DFT results

Compound & System & Theory & Remark & Result \\
\hline
wurtzite GaN with Sc on 16.7% of the cation sites, with the dopants confined to every second basal plane & stress-free, Ga40Sc8N48 cell, single domain & r2SCAN+rVV10 & not checked against measurements & piezoelectric constant e33 1.08 C/m²; piezoelectric constant e31 -0.45 C/m²; piezoelectric constant e15 -0.31 C/m²; piezoelectric constant e31,f of a clamped film -0.83 C/m² \\
polar orthorhombic (Pca21) HfO2 with Nd on 6.25% of the cation sites and compensating vacancies on 1.56% of the O sites & stress-free, one quasi-random Hf30Nd2O63 cell, single domain, axis 1 the long one and 3 along the polarization as counted from fluorite & LDA & not checked against measurements & piezoelectric constant e33 -1.57 C/m²; piezoelectric constant e31 -1.19 C/m²; piezoelectric constant e32 -1.41 C/m²; piezoelectric constant e15 -0.15 C/m²; piezoelectric constant e24 0.68 C/m² \\
gallium- and lanthanum-codoped wurtzite AlN, with 8.33% and 8.33% of cation sites occupied, respectively & single-domain, fully relaxed Al40Ga4La4N48 supercell, one special quasi-random structure & r2SCAN & not checked against measurements & piezoelectric constant e33 1.44 C/m²; piezoelectric constant e31 -0.52 C/m²; piezoelectric constant e15 -0.46 C/m²; piezoelectric constant e31,f of a clamped film -0.98 C/m² \\
ZrO2 (Pca2₁) & single-domain (001) epitaxial film at +1% in-plane biaxial strain, 1 ∥ long axis, 3 ∥ polarization defined relative to the fluorite phase & PBEsol & not checked against measurements & piezoelectric constant e33 -1.88 C/m²; piezoelectric constant e31 -2.13 C/m²; piezoelectric constant e32 -1.91 C/m²; piezoelectric constant e15 -0.40 C/m²; piezoelectric constant e24 0.71 C/m² \\
magnesium- and zirconium-codoped wurtzite AlN, with 8.33% and 8.33% of cation sites occupied, respectively & (0001)-oriented film at +3% biaxial strain, single Al40Mg4Zr4N48 special quasirandom structure, monodomain & r2SCAN & not checked against measurements & piezoelectric constant e33 2.68 C/m²; piezoelectric constant e31 -0.48 C/m²; piezoelectric constant e15 -0.11 C/m²; piezoelectric constant e31,f of a clamped film -1.84 C/m² \\
HfO2 (Pca2₁) & single-domain (101) epitaxial film at -1% in-plane biaxial strain, 1 ∥ long axis, 3 ∥ polarization defined relative to the fluorite phase & LDA & not checked against measurements & piezoelectric constant e33 -1.59 C/m²; piezoelectric constant e31 -1.19 C/m²; piezoelectric constant e32 -1.48 C/m²; piezoelectric constant e15 -0.15 C/m²; piezoelectric constant e24 0.70 C/m² \\
lithium- and niobium-codoped wurtzite GaN, with 4.17% and 4.17% of cation sites occupied, respectively & single-domain, fully relaxed Ga44Li2Nb2N48 supercell, one special quasi-random structure & HSE06 & not checked against measurements & piezoelectric constant e33 0.84 C/m²; piezoelectric constant e31 -0.38 C/m²; piezoelectric constant e15 -0.26 C/m²; piezoelectric constant e31,f of a clamped film -0.60 C/m² \\
Y-doped wurtzite Al0.75Sc0.25N with Y on 2.08% of cation sites & single-domain, fully relaxed Al35Sc12YN48 supercell, one special quasi-random structure & PBEsol & not checked against measurements & piezoelectric constant e33 2.36 C/m²; piezoelectric constant e31 -0.74 C/m²; piezoelectric constant e15 -0.30 C/m²; piezoelectric constant e31,f of a clamped film -2.10 C/m² \\
wurtzite AlN with Ca on 2.08% of the cation sites and O on 2.08% of the anion sites & single-domain, fully relaxed Al47CaN47O supercell, one special quasi-random structure & r2SCAN & not checked against measurements & piezoelectric constant e33 1.50 C/m²; piezoelectric constant e31 -0.59 C/m²; piezoelectric constant e15 -0.31 C/m²; piezoelectric constant e31,f of a clamped film -1.02 C/m² \\
polar orthorhombic (Pca21) ZrO2 with In on 3.12% of the cation sites and Ta on 3.12% of the cation sites & 0 GPa, Zr30InTaO64 quasirandom supercell, single configuration, single domain, 1-axis on the long axis, 3-axis on the polarization vector as defined from cubic fluorite & LDA & not checked against measurements & piezoelectric constant e33 -1.77 C/m²; piezoelectric constant e31 -1.35 C/m²; piezoelectric constant e32 -1.70 C/m²; piezoelectric constant e15 -0.19 C/m²; piezoelectric constant e24 0.77 C/m² \\
ZrO2:In (Pca2₁, 6.25% cation-site substitution, 1.56% of O sites vacant for charge balance) & (001) film, -2% biaxial strain, Zr30In2O63 SQS cell, single domain, axis 1 = long axis, axis 3 ∥ P (fluorite reference) & PBEsol & not checked against measurements; functionals disagree widely & piezoelectric constant e33 -0.67 C/m² \\
Hf0.5Zr0.5O2:Sc (Pca2₁, 12.5% cation-site substitution, 3.12% of O sites vacant for charge balance) & 0 GPa, Hf14Zr14Sc4O62 quasirandom supercell, single configuration, single domain, 1-axis on the long axis, 3-axis on the polarization vector as defined from cubic fluorite & r2SCAN & not checked against measurements; functionals disagree widely & piezoelectric constant e33 -0.42 C/m² \\
oxygen-deficient wurtzite Zn0.67Mg0.33O (6.25% of O sites vacant, no charge compensation) & single-domain, fully relaxed Zn32Mg16O45 supercell, one special quasi-random structure & HSE06 & not checked against measurements & piezoelectric constant e33 1.17 C/m²; piezoelectric constant e31 -0.48 C/m²; piezoelectric constant e15 -0.31 C/m²; piezoelectric constant e31,f of a clamped film -1.04 C/m² \\
Nd-doped wurtzite AlN with Nd on 25% of cation sites & single-domain, fully relaxed Al36Nd12N48 supercell, one special quasi-random structure & r2SCAN & not checked against measurements & piezoelectric constant e33 1.35 C/m²; piezoelectric constant e31 -0.66 C/m²; piezoelectric constant e15 -0.51 C/m²; piezoelectric constant e31,f of a clamped film -1.17 C/m² \\
magnesium- and zirconium-codoped wurtzite GaN, with 25% and 25% of cation sites occupied, respectively & single-domain, fully relaxed Ga24Mg12Zr12N48 supercell, one special quasi-random structure & r2SCAN & not checked against measurements & piezoelectric constant e33 2.55 C/m²; piezoelectric constant e31 -0.50 C/m²; piezoelectric constant e15 -0.24 C/m²; piezoelectric constant e31,f of a clamped film -2.13 C/m² \\
polar o-phase HfO2 with Si replacing 12.5% of the cations plane by plane, in adjacent cation planes normal to its a axis & 0 GPa, relaxed Hf28Si4O64 supercell, single domain, 1-axis on the long axis, 3-axis on the polarization vector as defined from cubic fluorite & PBEsol & not checked against measurements & piezoelectric constant e33 -1.18 C/m²; piezoelectric constant e31 -1.32 C/m²; piezoelectric constant e32 -1.23 C/m²; piezoelectric constant e15 -0.20 C/m²; piezoelectric constant e24 0.79 C/m² \\
wurtzite AlN with Mg on 16.7% of the cation sites and Ta on 8.33% of the cation sites & (0001) film at -1% biaxial strain, one quasi-random Al36Mg8Ta4N48 cell, single domain & r2SCAN & not checked against measurements & piezoelectric constant e33 1.51 C/m²; piezoelectric constant e31 -0.60 C/m²; piezoelectric constant e15 -0.33 C/m²; piezoelectric constant e31,f of a clamped film -1.14 C/m² \\
Y-doped wurtzite Ga0.75Sc0.25N with Y on 2.08% of cation sites & single-domain, fully relaxed Ga35Sc12YN48 supercell, one special quasi-random structure & r2SCAN+rVV10 & not checked against measurements & piezoelectric constant e33 1.60 C/m²; piezoelectric constant e31 -0.53 C/m²; piezoelectric constant e15 -0.29 C/m²; piezoelectric constant e31,f of a clamped film -1.28 C/m² \\
zinc- and silicon-codoped wurtzite AlN, with 8.33% and 8.33% of cation sites occupied, respectively & (0001)-oriented film at 0% biaxial strain, single Al40Zn4Si4N48 special quasirandom structure, monodomain & r2SCAN+rVV10 & not checked against measurements & piezoelectric constant e33 1.40 C/m²; piezoelectric constant e31 -0.57 C/m²; piezoelectric constant e15 -0.31 C/m²; piezoelectric constant e31,f of a clamped film -0.97 C/m² \\
polar orthorhombic (Pca21) HfO2 with Al on 12.5% of the cation sites and Ta on 12.5% of the cation sites & 0 GPa, Hf24Al4Ta4O64 quasirandom supercell, single configuration, single domain, 1-axis on the long axis, 3-axis on the polarization vector as defined from cubic fluorite & r2SCAN+rVV10 & not checked against measurements & piezoelectric constant e33 -2.19 C/m²; piezoelectric constant e31 -3.85 C/m²; piezoelectric constant e32 -2.05 C/m²; piezoelectric constant e15 -0.67 C/m²; piezoelectric constant e24 0.36 C/m² \\
wurtzite AlN with Mg on 8.33% of the cation sites and Hf on 8.33% of the cation sites & (0001) film at +1% biaxial strain, one quasi-random Al40Mg4Hf4N48 cell, single domain & PBEsol & not checked against measurements & piezoelectric constant e33 2.27 C/m²; piezoelectric constant e31 -0.66 C/m²; piezoelectric constant e15 -0.26 C/m²; piezoelectric constant e31,f of a clamped film -1.69 C/m² \\
wurtzite ZnO with Mg on 33.3% of the cation sites & (0001) film at +3% biaxial strain, one quasi-random Zn32Mg16O48 cell, single domain & LDA & not checked against measurements & piezoelectric constant e33 2.21 C/m²; piezoelectric constant e31 -0.56 C/m²; piezoelectric constant e15 -0.37 C/m²; piezoelectric constant e31,f of a clamped film -2.52 C/m² \\
polar orthorhombic (Pca21) HfO2 with Sc on 3.12% of the cation sites and Nb on 3.12% of the cation sites & stress-free, one quasi-random Hf30ScNbO64 cell, single domain, axis 1 the long one and 3 along the polarization as counted from fluorite & r2SCAN+rVV10 & not checked against measurements & piezoelectric constant e33 -1.39 C/m²; piezoelectric constant e31 -1.67 C/m²; piezoelectric constant e32 -1.49 C/m²; piezoelectric constant e15 -0.26 C/m²; piezoelectric constant e24 0.65 C/m² \\
La-doped wurtzite Al0.67Sc0.33N with La on 8.33% of cation sites & (0001)-oriented film at +2% biaxial strain, single Al28Sc16La4N48 special quasirandom structure, monodomain & LDA & not checked against measurements & piezoelectric constant e33 3.25 C/m²; piezoelectric constant e31 -0.73 C/m²; piezoelectric constant e15 -0.32 C/m²; piezoelectric constant e31,f of a clamped film -3.27 C/m² \\